gaseous GaMe(OtBu), name: (tert-butoxo)(methyl)gallium / ωB97M-V//ωB97X-D3(BJ) / √⟨r²⟩ of the excess-electron orbital at the anion's equilibrium structure 2.1 Å
gaseous RhCp(NCMe), name: (acetonitrile)(cyclopentadienyl)rhodium / ωB97M-V//ωB97X-D3(BJ) (remark: spin-contaminated) / √⟨r²⟩ of the excess-electron orbital at the anion's equilibrium structure 2.3 Å
gaseous GaMe(NMe2)2, name: bis(dimethylamido)(methyl)gallium / ωB97M-V//ωB97X-D3(BJ) (remark: the ion is at best metastable) / √⟨r²⟩ of the excess-electron orbital at the anion's equilibrium structure 2.4 Å
gaseous InMe(iBu), name: isobutyl(methyl)indium / ωB97M-V//ωB97X-D3(BJ) / √⟨r²⟩ of the excess-electron orbital at the anion's equilibrium structure 2.3 Å
gaseous GeMe2F2, name: difluorodimethylgermane / ωB97M-V//ωB97X-D3(BJ) (remark: the ion is at best metastable) / √⟨r²⟩ of the excess-electron orbital at the anion's equilibrium structure 1.9 Å
gaseous Si(O)MeCl, name: chloro(methyl)oxosilicon / ωB97M-V//ωB97X-D3(BJ) / √⟨r²⟩ of the excess-electron orbital at the anion's equilibrium structure 1.9 Å
gaseous Ga(CF3)3, name: tris(trifluoromethyl)gallium / ωB97M-V//ωB97X-D3(BJ) / √⟨r²⟩ of the excess-electron orbital at the anion's equilibrium structure 1.8 Å
gaseous W(CO)3(NH3), name: amminetricarbonyltungsten / ωB97M-V//ωB97X-D3(BJ) / √⟨r²⟩ of the excess-electron orbital at the anion's equilibrium structure 2.6 Å
gaseous CF2ClBr, name: bromochlorodifluoromethane / ωB97M-V//ωB97X-D3(BJ) / √⟨r²⟩ of the excess-electron orbital at the anion's equilibrium structure 2.0 Å
gaseous IrH(CO)2, name: dicarbonylhydridoiridium / ωB97M-V//ωB97X-D3(BJ) / √⟨r²⟩ of the excess-electron orbital at the anion's equilibrium structure 1.9 Å
gaseous InMe2(OtBu), name: (tert-butoxo)dimethylindium / ωB97M-V//ωB97X-D3(BJ) / √⟨r²⟩ of the excess-electron orbital at the anion's equilibrium structure 2.2 Å
gaseous Mo(CO)4(NH3), name: amminetetracarbonylmolybdenum / ωB97M-V//ωB97X-D3(BJ) / √⟨r²⟩ of the excess-electron orbital at the anion's equilibrium structure 2.3 Å
gaseous GaMe(dmae), name: (2-dimethylaminoethoxo)(methyl)gallium / ωB97M-V//ωB97X-D3(BJ) / √⟨r²⟩ of the excess-electron orbital at the anion's equilibrium structure 2.1 Å
gaseous GaMe2(NH2), name: amidodimethylgallium / ωB97M-V//ωB97X-D3(BJ) (remark: the ion is at best metastable) / √⟨r²⟩ of the excess-electron orbital at the anion's equilibrium structure 2.6 Å
gaseous Ru(CO)2(NH3), name: amminedicarbonylruthenium / ωB97M-V//ωB97X-D3(BJ) / √⟨r²⟩ of the excess-electron orbital at the anion's equilibrium structure 2.3 Å
gaseous Al(NH2)2, name: diamidoaluminium / ωB97M-V//ωB97X-D3(BJ) / √⟨r²⟩ of the excess-electron orbital at the anion's equilibrium structure 2.1 Å
gaseous IrH(PF3)4, name: hydridotetrakis(trifluorophosphine)iridium / ωB97M-V//ωB97X-D3(BJ) / √⟨r²⟩ of the excess-electron orbital at the anion's equilibrium structure 1.9 Å
gaseous Al(vinyl)2, name: divinylaluminium / ωB97M-V//ωB97X-D3(BJ) / √⟨r²⟩ of the excess-electron orbital at the anion's equilibrium structure 2.1 Å
gaseous AlEt2, name: diethylaluminium / ωB97M-V//ωB97X-D3(BJ) / √⟨r²⟩ of the excess-electron orbital at the anion's equilibrium structure 2.2 Å
gaseous Al(GeH3)Cl2, name: dichloro(germyl)aluminium / ωB97M-V//ωB97X-D3(BJ) / √⟨r²⟩ of the excess-electron orbital at the anion's equilibrium structure 2.2 Å
gaseous W(CO)4, name: tetracarbonyltungsten / ωB97M-V//ωB97X-D3(BJ) / √⟨r²⟩ of the excess-electron orbital at the anion's equilibrium structure 2.2 Å
gaseous InMe2(OMe), name: methoxodimethylindium / ωB97M-V//ωB97X-D3(BJ) / √⟨r²⟩ of the excess-electron orbital at the anion's equilibrium structure 2.3 Å
gaseous P(CF3)3, name: tris(trifluoromethyl)phosphine / ωB97M-V//ωB97X-D3(BJ) / √⟨r²⟩ of the excess-electron orbital at the anion's equilibrium structure 1.8 Å